Q: What does SevenNet-0 (machine-learned potential) give for a (110)-oriented surface of ZrNbO₄ (I4₁md) (film thickness 7.2 Å)?
A: The surface formation energy is 0.89 J m-2.

Q: What does r2SCAN give for the (001) surface of Pt3AgCu8 (C2/m) (19.2 Å film) (remark: doubtful: the cells may differ in a second way, such as a distortion that only some of them made, so their differences needn't come from the stated change)?
A: The surface formation energy is 1.65 J m-2.

Q: What does PET-OMAD-S (machine-learned potential) give for a (100)-oriented surface of Sc₃SiN (P4/mbm) (film thickness 12.1 Å)?
A: The surface formation energy is 1.33 J m-2.

Task: estimate the TM result for a (10-11)-oriented surface of Mg₄Pt₂Ag (R-3m) (film thickness 11.5 Å) (remark: doubtful: it includes the strain energy of another functional's geometry).
Answer: surface formation energy 1.45 J m-2

Q: What does LDA give for the (100) surface of Ag2H2F5 (Immm) (5.3 Å film) (remark: doubtful: it includes the strain energy of another functional's geometry)?
A: The surface formation energy is 0.49 J m-2.

Task: estimate the AM05 result for a (100)-oriented surface of Rh₂Pt (Pnma) (film thickness 5.4 Å) (remark: doubtful: it includes the strain energy of another functional's geometry).
Answer: surface formation energy 2.89 J m-2

Q: What does HSE06 give for a (10-10)-oriented surface of NiPbF₆ (R-3) (film thickness 4.5 Å)?
A: The surface formation energy is 0.35 J m-2.

Task: estimate the EAM (force field) result for the (110) surface of Co2NiAg (P4mm) (5.5 Å film).
Answer: surface formation energy 1.51 J m-2